BaOsF<sub>6</sub>(11-20) surface in R-3 (7.5 Å film) was studied in r²SCAN+D3(BJ)-ATM, where its ionization energy equals 5.6 eV.
PdAuAgSn2 in P3m1 was studied in r²SCAN-L, where its density of states within about 0.4 eV of the Fermi level equals 0.336 states/eV per atom.
The neutral Vac<sub>Se</sub> defect in Au<sub>3</sub>VSe<sub>4</sub> in P-43m (32-atom cell) was studied in HSE06 hybrid DFT, where its theoretical widest gap near the Fermi level equals 0.883 eV and its theoretical gap between filled and empty levels equals 0.883 eV.
Sc<sub>2</sub>Pd<sub>4</sub>ZnIn in R-3m was studied in HSE06 hybrid DFT, where its density of states within about 0.2 eV of the Fermi level equals 0.421 states/eV per atom.
The Ni<sub>Ag</sub> defect in AgCuCdGeSe<sub>4</sub> in I-4 (1 in 4) was studied in DFT (PBEsol), where its substitution energy equals 0.4 eV.
NiPt<sub>7</sub>Cu in Imm2 was studied in SevenNet-l3i5 (machine-learned potential), where its transverse speed of sound in a polycrystal equals 1.806 km/s and its elastic Debye temperature equals 246.8 K.
BiAs<sub>3</sub>Te<sub>3</sub> in Cm was studied in DFT (PBEsol), where its density equals 7.145 g/cm³, its mean distance to the nearest neighbour equals 2.838 Å, its mean distance from Bi to its 3 nearest neighbours equals 2.807 Å and its mean distance from As to its 3 nearest neighbours equals 2.829 Å.
Ti<sub>3</sub>RhCo<sub>5</sub>Ir<sub>3</sub> in P2/m was studied in mBEEF (remark: doubtful: it includes the strain energy of another functional's geometry), where its energy of formation equals -0.5 eV/atom.
AgBr<sub>3</sub>(11-20) surface in R-3m (8.4 Å film) was studied in SCAN (remark: doubtful: it includes the strain energy of another functional's geometry), where its surface energy equals 0.1 J/m2.
Within DFT-LDA, Rb<sub>2</sub>ZrCl<sub>4</sub>Br<sub>2</sub>(101) surface in I4/m (17.9 Å film) (remark: doubtful: it includes the strain energy of another functional's geometry) is found to have a surface energy of 0.1 J/m2.
Within r²SCAN+D3(BJ), a 2D slab of Fe<sub>2</sub>NiTe<sub>2</sub> in Ibam (2 layers) is found to have a net moment of 1.4 μB/atom.
Within HSE06 hybrid DFT, MgIn<sub>2</sub>Ru<sub>3</sub>Co<sub>6</sub>C<sub>3</sub> in C2/m is found to have a density of states within about 0.4 eV of the Fermi level of 0.266 states/eV per atom, a spin polarisation near the Fermi level of 3.49 % and a largest spin moment on one atom of 1.597 μB.
Zr<sub>4</sub>AlN<sub>2</sub> in Cmcm was studied in r2SCAN meta-GGA, where its lattice constant a equals 3.368 Å, its lattice constant b equals 11.26 Å and its lattice constant c equals 11.70 Å.
CdHgSSe(100) surface in Pmn2<sub>1</sub> (4.2 Å film) was studied in DFT (PBEsol), where its electron affinity equals 4.0 eV.
Zr<sub>4</sub>CoCu<sub>3</sub> in Pmm2 was studied in r2SCAN meta-GGA, where its lattice constant a equals 3.276 Å, its lattice constant b equals 4.132 Å and its lattice constant c equals 10.13 Å.
Within r2SCAN meta-GGA, GdCd<sub>2</sub>(11-20) surface in P6/mmm (9.8 Å film) is found to have a surface energy of 1.1 J/m2.
Hf<sub>2</sub>TiNi<sub>2</sub> in Immm was studied in DFT (PBEsol), where its theoretical band gap equals 0.0 eV.
Sr<sub>3</sub>HfNb<sub>2</sub>O<sub>9</sub> in P4/mmm was studied in r2SCAN meta-GGA, where its lattice constant a equals 4.060 Å and its lattice constant c equals 12.22 Å.
Within DFT (PBEsol), Mo substituting for Ga (4-fold site) in α-Ga4GeO8 in C2/m (8.33% Mo) (remark: doubtful: the moment doesn't fit the electron count, so bands are partly filled on this k-mesh) is found to have a net spin moment of the cell of 1.1 μB and a largest spin moment on one atom of 0.624 μB.
The neutral V<sub>Ta</sub> defect in Ta<sub>2</sub>Pt<sub>9</sub>Al in P4/mmm (24-atom cell, from the pure elements) was studied in BLYP (remark: doubtful: it includes the strain energy of another functional's geometry), where its defect formation energy equals 0.0 eV.
UWN4 in P4/mmm was studied in SCAN, where its density of states within about 0.4 eV of the Fermi level equals 0.324 states/eV per atom.
Nb2C in P-3m1 was studied in r²SCAN-L, where its density of states within about 0.4 eV of the Fermi level equals 0.490 states/eV per atom.
Within PET-OMAD-S (machine-learned potential), the (110) surface of Mg2C in Fm-3m (11.5 Å film) is found to have a surface energy of 1.4 J/m2.
The (010) surface of AuSbS2 in P-1 (11.6 Å film) was studied in r2SCAN meta-GGA, where its theoretical band gap equals 1.1 eV.
Within r2SCAN meta-GGA, NbIr in P21/m (remark: doubtful: it includes the strain energy of another functional's geometry) is found to have an energy of formation of -0.6 eV/atom.
Within HSE06 hybrid DFT, the Pb<sub>In</sub> defect (next to 4 P) in AgIn<sub>3</sub>P<sub>2</sub>Se<sub>2</sub> in P-4m2 (1 in 12) (remark: doubtful: it includes the strain energy of another functional's geometry) is found to have a substitution energy of 1.8 eV.
A (001) film of Cu2Al (about 11 Å thick, with Ag for the outermost Al) was studied in HISS, where its work function equals 4.1 eV.
Within PET-OMAD-S (machine-learned potential), In<sub>3</sub>Ga<sub>5</sub>Al<sub>2</sub>P<sub>6</sub>As<sub>4</sub> in C2 is found to have a shear modulus (Hill average) of 35.13 GPa, a Young's modulus (Hill average) of 90.01 GPa, a highest zone-centre vibration of the computed cell of 377.7 cm⁻¹, an energy of mixing from In4AlP3As2 and Ga4AlP3As2 in the I-4m2 structure of 12.04 meV/atom, a Poisson's ratio (Hill average) of 0.281 and a Vickers hardness (empirical estimate) of 5.305 GPa.
Within HSE06 hybrid DFT, the Zn<sub>Ga</sub> defect (site 2 of 3) in InGaN<sub>2</sub> in Pm (1 in 6) (remark: doubtful: it includes the strain energy of another functional's geometry) is found to have a substitution energy of 2.9 eV.
Experiment gives undoped Sc2S3 (Fddd) a band gap of 2.8 eV. The Te<sub>S</sub> defect (site 1 of 2) in Sc<sub>2</sub>S<sub>3</sub> (scandium(III) sulfide) in Fddd (1 in 24) was studied in HSE06 hybrid DFT, where its theoretical widest gap near the Fermi level equals 1.616 eV and its theoretical gap between filled and empty levels equals 1.616 eV.
Within r2SCAN meta-GGA, a KLi2AsBr6(11-20) slab in R-3 (thickness t = 6.7 Å) is found to have an ionization energy of 7.1 eV.
Within SevenNet-l3i5 (machine-learned potential), the In<sub>Ge</sub> defect in Na<sub>2</sub>TiGeO<sub>5</sub> in P4/nmm (1 in 4) is found to have a substitution energy of 2.8 eV.